CaSnO3, (110)-cut slab, thickness ≈ 12 Å, indices referred to the ordered cell, Pb substituted for the outermost Ca by HISS → electron affinity 3.14 eV
Rb2PdH6 (space group Fm-3m) by DSH → theoretical largest Eg near the Fermi energy 6.215 eV, theoretical energy separation between the highest filled and lowest empty states 6.215 eV
CaAg2Ge2 (space group I4/mmm) by HSE06 hybrid DFT → electronic density of states near the Fermi level (within about 0.2 eV) 0.245 states/eV per atom
ScTiAg4 (space group P4/mmm), (1 0 1)-oriented surface, 12.8 Å slab by HSE06 hybrid DFT → work function φ 4.15 eV
Ba2Pt4NiGe3 (space group P-4m2), neutral Ge vacancy (4-fold site), vs. pure elements, 30 atoms/cell by MACE-MPA-0 (machine-learned potential) → formation energy E_f 1.29 eV
ScCoTiSi2 (space group C2/m), neutral Si vacancy (3-fold site), 30-atom cell, from the pure elements by r²SCAN+rVV10 → formation energy E_f 3.64 eV
K2LiGaAs2 (space group Cmce) by r2SCAN meta-GGA → theoretical largest Eg near the Fermi energy 1.309 eV, theoretical energy separation between the highest filled and lowest empty states 1.309 eV
Nb2CSe2 (space group P-3m1), sheet, 1 layer by rVV10 → work function φ 5.20 eV
Ca2Rh3AlSi4 (space group P-4m2), neutral antisite Rh on the Ca sublattice, vs. pure elements, 30 atoms/cell by WC (remark: doubtful: it includes the strain energy of another functional's geometry) → formation energy E_f 2.20 eV
Co2AuSi4 (space group R-3m), As substituting for Si (10-fold site), 1 in 16 by HSE06 hybrid DFT → electronic density of states near the Fermi level (within about 0.4 eV) 0.283 states/eV per atom
Cr5MnRh6 (space group Cmmm) by DFT (PBEsol) (remark: not the ground state; doubtful) → bulk modulus B0 207 GPa
Hf4TiN5 (space group I4/m), (1 0 0)-oriented surface, 14.1 Å slab by DFT (PBEsol) → electronic density of states near the Fermi level (within about 0.2 eV) 0.382 states/eV per atom
Cr2CoIrC (space group C2/m) by r2SCAN meta-GGA → theoretical band gap Eg 0.00 eV
FeCo2Ni2 (space group P-1) by r2SCAN meta-GGA → electronic density of states near the Fermi level (within about 0.4 eV) 0.902 states/eV per atom, spin polarisation near the Fermi level -71.15 %, largest local magnetic moment (spin contribution) 2.827 μ_B
URuAl (space group P-62m) by DFT (PBEsol) → length of lattice vector a 6.638 Å, unit-cell edge length c 4.148 Å [expt.: a = 6.92 Å]
InAl4P5 (space group I-4), (1 0 0)-oriented surface, 4.4 Å slab by r2SCAN meta-GGA → ionization energy 5.86 eV
MoNi2Si2 (space group P4/mbm), (1 0 0)-oriented surface, 13.4 Å slab by r2SCAN meta-GGA → surface energy per unit area 2.38 J m-2
GaAlSe2, isolated sheet by vdW-DF2 (remark: doubtful) → electron affinity 3.19 eV
LaScNiS3 (space group P2_1/m), P on the S site (4-fold site), on 1 of 12 sublattice sites by r²SCAN+rVV10 → substitution energy 1.05 eV
LaRuSbO6 (space group P312), (11-20)-oriented surface, 10.5 Å slab by HSE06 hybrid DFT → electron affinity 4.36 eV
Sr2SbSnP (space group P21/m), (010) surface, 17.6 Å film by HSE06 hybrid DFT → average nearest-neighbor distance 2.786 Å, separation of the film's two opposite outermost atomic planes 16.38 Å, closest atom–atom distance 2.405 Å
LaZnPS (space group R-3m), (11-20)-oriented surface, 8.6 Å slab by DFT (PBEsol) → electron affinity 2.91 eV
HfMoSn2Se8, isolated sheet by MS1 → work function φ 5.61 eV
Sc2ZnO4 (space group Fd-3m), Cu substituting for Zn, 1 in 4 by SevenNet-0 (machine-learned potential) → substitution energy 2.28 eV